a free-standing ZrO₂ slab (parent phase: antipolar orthorhombic Pbca, orientation: (201), cation layers: 7) (indexed on a 10.1 × 5.3 × 5.1 Å cell, bare) was studied in r2SCAN+rVV10 (remark: not checked against measurements), where its effective coordination number in cation layer 1 (counted from the surface, mean of both faces) equals 4.8, its effective coordination number in cation layer 2 (counted from the surface, mean of both faces) equals 6.3, its effective coordination number in cation layer 3 (counted from the surface, mean of both faces) equals 6.7 and its effective coordination number in cation layer 4 (counted from the surface, mean of both faces) equals 7.0. An O atom (bonded to 4 In; 2.66 Å from the defect) (the higher in coupling of 2 such) at an O vacancy holding one H (charge -1; as H on metal; the missing O was bonded to 4 In; nearest metals In at 1.7 Å, In at 1.9 Å, In at 2.2 Å, In at 3.1 Å and In at 3.7 Å) in amorphous phase of In-Ga-Zn-O with 10:1:1 cation stoichiometry was studied in LAK on r2SCAN geometries (remark: such values missed their lab check; a learned potential made the glass; it may ionize in a larger cell; metals trap two of the electrons, and in HSE06 such forms are almost never as stable as charge +1), where its quadrupole coupling C_Q of ¹⁷O equals 2.48 MHz. the aqueous cleavage of the Ge-S bond of Ge(OH)3-SGeH3 (a cluster model of sulfur-passivated germanium) by HF2⁻ (3 further explicit waters, etchant at 1 mol/L, associative path) was studied in ωB97M-V/SMD//B3LYP-D4 (remark: this method missed its lab check; the change with temperature is unreliable), where its Gibbs energy barrier at 80 °C (largest rise from the reactants or any minimum reached first) equals 73.9 kJ/mol and its log10 of the Eyring rate per bond in s⁻¹ (80 °C, 1 mol/L of etchant) equals 1.9. Within r2SCAN-D4//rev-vdW-DF2, gaseous CuC11H23N2O in the saturated vapor over solid Cu2(C11H23N2O)2 (C11H23N2O has SMILES CC(C)N=C([N-]C(C)C)OC(C)(C)C) (molecular crystal, space group Pbca, 4 formula units per primitive cell) (remark: the same calculation in rev-vdW-DF2 missed its lab check on differences between like compounds; melting and decomposition are ignored; this method overstates metal-organics' vapor pressures, on average over tenfold) is found to have a mole fraction (at the temperature where the vapor pressure is 1 Torr) of 1.5e-23. Within PBEsol on rescaled r2SCAN geometries, a free-standing (111) nanofilm (thickness 1.72 nm) of ZrN (Fm3̄m, No. 225) (13 atomic layers, both faces Zr-terminated) (remark: functionals differ widely on its moments; another spin state competes) is found to have a largest atomic magnetic moment of 0.10 μB, a lowest atomic magnetic moment (negative if opposed to the largest) of -0.01 μB and a net sum of the atomic magnetic moments (per 13-atom cell) of 0.20 μB. Hacac adsorbed on Rh(111) (Hacac: acetylacetone (enol)) was studied in detailed balance with unit sticking on rev-vdW-DF2 (remark: this method missed its lab check on binding energies), where its log10 of the desorption rate constant in s⁻¹ (200 °C) equals 3.0, its log10 of the desorption rate constant in s⁻¹ (300 °C) equals 5.9 and its log10 of the desorption rate constant in s⁻¹ (400 °C) equals 7.9. The reaction H* + H* → H2(g) (recombinative desorption) at the two atoms of one dimer (Ge-H and Ge-H) on otherwise clean germanium (001)-(2×1) surface (2.56 nm² cell) was studied in r2SCAN+rVV10 (remark: not checked against measurements; other bonds change too; the surface rearranged as it relaxed), where its reaction energy (to the separated products) equals 1.23 eV, its reaction energy (to the adsorbed products, before desorption) equals 1.17 eV and its desorption energy of the gaseous product equals 0.06 eV. the reaction SiHI3* → SiHI2* + I* on Si-terminated C49-TiSi2(021) (axes a < c < b) was studied in RPBE//rev-vdW-DF2 (remark: the saddle is mainly another motion than the bond's breaking), where its energy of the transition state relative to the gas-phase reactant equals 0.66 eV. Within RPBE//rev-vdW-DF2, CH₂CCHC on the (0001) surface of ruthenium (remark: the same calculation in rev-vdW-DF2 missed its lab check) is found to have a formation energy (against CH4(g) and H2(g)) of 4.84 eV. Within r2SCAN-D4//ωB97X-D3(BJ), the gas-phase dissociative ionization e⁻ + BCl2(NMe2) → BCl(NMe2)⁺ + Cl + 2 e⁻ (remark: not checked against measurements) is found to have a thermochemical threshold energy at 0 K of 11.55 eV. Within harmonic transition-state theory on RPBE//rev-vdW-DF2, CH₃CH(CH₂)CH₃ group transfer from adsorbed Al(CH₃CH(CH₂)CH₃)Br₂ to the Al-terminated Al₃Ta(110) surface leaving adsorbed AlBr₂ is found to have a log10 of the forward rate constant in s⁻¹ (200 °C) of 7.2, a log10 of the forward rate constant in s⁻¹ (300 °C) of 8.1, a log10 of the forward rate constant in s⁻¹ (400 °C) of 8.8, a log10 of the backward rate constant in s⁻¹ (300 °C, per site at unit coverages) of 10.2 and a log10 of the reaction probability per collision from the gas (300 °C) of -2.0. The reaction HfCp(OMe)3 → Hf(C5H5)(OMe)2* + OMe* (HfCp(OMe)3 = (cyclopentadienyl)trimethoxohafnium) on clean (0001) surface of cobalt (0.84 nm² cell) was studied in rev-vdW-DF2//r2SCAN+rVV10 (remark: r2SCAN+rVV10 missed its lab check on barriers; crowded by its periodic images), where its activation barrier (from the adsorbed state) equals 0.37 eV and its transition-state energy (relative to the separated reactants) equals -1.16 eV.